Computed values

Mn2Ge [P63/mmc, No. 194]
functional: hybrid DFT (HSE06)
density of states within about 0.4 eV of the Fermi level: 0.562 states/eV per atom
spin polarisation near the Fermi level: -50.72 %
largest spin moment on one atom: 4.252 μB

Ta3B2As [P63/mmc, No. 194], neutral B antisite on the As site (B_As), 36-atom cell
functional: DFT (r2SCAN)
density of states within about 0.4 eV of the Fermi level: 0.277 states/eV per atom

Mn5Si3-type Y5Si3, Na incorporated on the Y sublattice (Na_Y) (15-fold site), 1 in 20
functional: r²SCAN+SOC
density of states within about 0.4 eV of the Fermi level: 0.555 states/eV per atom

CsCl-type AlRu
functional: HSEsol
remark: doubtful
density of states within about 0.4 eV of the Fermi level: 0.599 states/eV per atom

ZrSe3 [P21/m, No. 11], Fe incorporated on the Zr sublattice (Fe_Zr), 1 in 8
functional: rVV10
density of states within about 0.4 eV of the Fermi level: 0.226 states/eV per atom
spin polarisation near the Fermi level: -12.41 %
net spin moment of the cell: 3.964 μB
largest spin moment on one atom: 3.027 μB

WNiAl2 [Fm-3m]
functional: DFT (r2SCAN)
density of states within about 0.4 eV of the Fermi level: 0.754 states/eV per atom

B6N3P2As [P3m1, No. 156], neutral N vacancy (V_N) (site 2 of 3), 48-atom cell
functional: HISS+SOC
density of states within about 0.4 eV of the Fermi level: 0.071 states/eV per atom

YLa2Sb2 [P4/mbm, No. 127], neutral C interstitial defect (C_i), 30-atom cell
functional: r²SCAN+SOC
density of states within about 0.4 eV of the Fermi level: 0.692 states/eV per atom

Zr2Hf5N7 [I4/mmm, No. 139], Pb incorporated on the Hf sublattice (Pb_Hf) (site 1 of 3), 20% Pb
functional: DFT (r2SCAN)
density of states within about 0.4 eV of the Fermi level: 0.234 states/eV per atom

Nb2Ta3CN4 [P3m1, No. 156]
functional: DFT (PBEsol)
density of states within about 0.4 eV of the Fermi level: 0.308 states/eV per atom

W3Ta2C5 [P-6m2, No. 187], Nb incorporated on the Ta sublattice (Nb_Ta), 25% Nb
functional: DFT (LDA)
density of states within about 0.4 eV of the Fermi level: 0.426 states/eV per atom

Ir3TiO8 [R-3, No. 148], Cl incorporated on the O sublattice (Cl_O) (next to 3 Ir), 1 in 16
functional: DFT (PBEsol)
density of states within about 0.4 eV of the Fermi level: 0.482 states/eV per atom